DFT results

According to PBEsol, NiZnGa in P42/mmc has an ω_log of 14.0 meV and a λ × mean-squared phonon energy of 84 meV².
According to PBEsol, Cl3 P2 Y4 in #164 has an ω_log of 14.8 meV, a London magnetic penetration depth of the defect-free crystal of 68 nm, a clean-limit coherence length of 745 nm, a relative spread of the superconducting gap Δk across the Fermi surface of 93 % and a λ × mean-squared phonon energy of 165 meV².
According to PBEsol, ScAl2Ge in I4/mmm has an ω_log of 19.4 meV and a λ × mean-squared phonon energy of 163 meV².
At the r2SCAN level, NiZnAl4 in P4/mcc (spin-orbit: if heavy) shows an ω_log of 13.3 meV, a clean-limit London penetration depth (r2SCAN, with any spin-orbit correction) of 32 nm, a ξ0 (clean limit, r2SCAN + any SOC correction) of 1350 nm and a λ × mean-squared phonon energy from r2SCAN (SOC correction included, if any) of 254 meV².